Computed values

Cu₂BeF₆ (copper beryllium fluoride) (space group No. 62); r2SCAN+rVV10; net magnetization: 0.00 μ_B/atom
K2LiAlH6 (space group Fm-3m); DFT (r2SCAN); net magnetization: 0.00 μ_B/atom
NaInS2 (space group Pmc21); HSE06+D3; net magnetization: 0.00 μ_B/atom
Li-Sr-In compound Li₆SrIn (space group No. 166); DFT (r2SCAN); net magnetization: 0.00 μ_B/atom
RbMn₂AuAs₂ (rubidium manganese gold arsenide) (space group No. 139); r2SCAN+rVV10; net magnetization: 0.00 μ_B/atom
LiCeBr₅ (lithium cerium bromide) (space group No. 82); r2SCAN+rVV10; net magnetization: 0.00 μ_B/atom
Tl₂TeS₂ (space group No. 44); r2SCAN+rVV10; net magnetization: 0.00 μ_B/atom
Na7Sn2H (space group Cmcm); DFT (r2SCAN); net magnetization: 0.00 μ_B/atom